Computed values

1. Zr2Sn3S5Se5 [P3m1, No. 156], bromine on the sulfur site (site 3 of 5), substitution level 1/15: TM (remark: doubtful: the moment doesn't fit the electron count, so bands are partly filled on this k-mesh) total spin magnetic moment of the cell 0.618 μ_B, largest on-site spin moment 0.119 μ_B
2. ordered HgSe0.125S0.375Te0.5 [C2, No. 5]: MACE-MPA-0 (machine-learned potential) shear modulus (VRH average) 13.14 GPa, VRH Young's modulus 35.19 GPa, highest Γ-point phonon frequency of the simulation cell 214.5 1/cm, Hg2SeTe–Hg2STe mixing energy (I-42d endmembers as reference) -0.246 meV per atom, Poisson's ratio from the Hill-averaged bulk and shear moduli 0.339, aggregate compressional wave velocity VP 2.716 km s⁻¹
3. Cs2BaThS4 [P2/m], As substituting for S (next to 1 Th), 25% As: DFT-LDA (remark: doubtful) calculated widest DOS gap near the Fermi level EF 0.808 eV
4. Ti2CrMoC4 [P-1, No. 2]: PBEsol+DMFT largest long-lived d-shell local moment in the paramagnetic state 0.773 μ_B, max. instantaneous d moment 2.073 μ_B
5. Ca3PdIn3Ge2 [P-62m, No. 189]: r²SCAN ΔHf -0.7 eV per atom
6. Sc3O [R-3c], (10-10) surface, 4.8 Å film: r²SCAN electron work function 2.9 eV
7. Ta2WVS8 [P3m1, No. 156], antimony on the sulfur site (site 6 of 8), substitution level 1/24: r²SCAN+D3(BJ) cell parameter a 3.266 Å, lattice parameter c 24.61 Å, average bond length at the dopant site (3 nearest neighbors) 2.766 Å, change in average atomic volume 1.636 %
8. In4Al2P3As3 [P3m1, No. 156]: DSH calculated widest DOS gap near the Fermi level EF 1.528 eV, calculated ε(lowest unoccupied) − ε(highest occupied) 1.528 eV
9. NaBeSb [P63/mmc, No. 194], germanium on the antimony site, substitution level 1/8: HSE (remark: doubtful) total spin magnetic moment of the cell 0.000 μ_B, largest on-site spin moment 0.000 μ_B
10. HfTi3Cr3N7 [I4mm, No. 107], oxygen on the nitrogen site (site 6 of 7), dopant: O, 14.3%: HSEsol (remark: not the ground state) total spin magnetic moment of the cell 9.024 μ_B, largest on-site spin moment 3.140 μ_B
11. α-NbO2 [I41/a], neutral Nb vacancy (site 2 of 2), 48-atom cell, Nb-rich: MS2 (remark: doubtful: it includes the strain energy of another functional's geometry) E_f 3.3 eV
12. Y3AgZn2 [P4/mmm, No. 123], (101) facet, 13.4 Å thick layer: r²SCAN+D3(BJ)-ATM surface formation energy 1.5 J m-2